Computed values

double perovskite strontium aluminum tantalate by r2SCAN → formation enthalpy -3.4 eV atom⁻¹
K3AuO (potassium auride oxide) (Pm-3m, no. 221) by PBEsol → formation enthalpy -0.7 eV atom⁻¹
Al9NbTi2 (P-3m1, no. 164) by PET-OMAD-S (machine-learned potential) → formation enthalpy -0.3 eV atom⁻¹
Al2CO (R-3m) by LDA (remark: doubtful: it includes the strain energy of another functional's geometry) → formation enthalpy -1.4 eV atom⁻¹